Simulation summary

TS2 for cleavage of the Al–Sb bond of the AlSb model cluster AlCl2(H2O)-SbH2 by HF in water, 3 further explicit waters, etchant at 1 mol/L, a path on which the metal first binds the new group; at this point: Al-Sb breaks and 2 H transfers by ωB97M-V/SMD//B3LYP-D4 → bond order (Wiberg) of the Al–Sb linkage to the departing fragment 0.61, IAO partial charge of the central Al 1.04 e, IAO charge q(Sb) of the leaving atom 0.11 e